Calculated properties

With r²SCAN, we obtain for TaWGe (P4/nmm) a ρλ figure of merit for c-axis transport of 21.86 10⁻¹⁶ Ω m². With r²SCAN, we obtain for the Lu-Pt-Al compound Lu₂PtAl₃ (R3̄m) a ρλ figure of merit for c-axis transport of 10.90 10⁻¹⁶ Ω m². Calculations on the Ba-Mg-Al compound BaMgAl₃ (I4̄m2) (using the BaMgGa₃ cell parameters) with GGA-PBEsol yield a ρλ figure of merit for c-axis transport of 24.79 10⁻¹⁶ Ω m². With GGA-PBEsol, we obtain for the Mg-Lu-Y compound MgLuY (I4mm) a ρλ figure of merit for c-axis transport of 25.46 10⁻¹⁶ Ω m². Calculations on Ti3Zn2Si (P4/mmm) with GGA-PBEsol yield a ρλ figure of merit for c-axis transport of 30.39 10⁻¹⁶ Ω m². With GGA-PBEsol, we obtain for ditantalum silicide (P6₃/mmc) a ρλ figure of merit for c-axis transport of 10.37 10⁻¹⁶ Ω m². With r2SCAN+rVV10, we obtain for the Ru-Pt-Ni-Al compound RuPtNiAl₃ (P4mm) a ρλ figure of merit for c-axis transport of 33.05 10⁻¹⁶ Ω m². Calculations on the yttrium cobalt copper carbide Y₂CoCuC (P4/mmm) with r²SCAN yield a ρλ figure of merit for c-axis transport of 11.90 10⁻¹⁶ Ω m².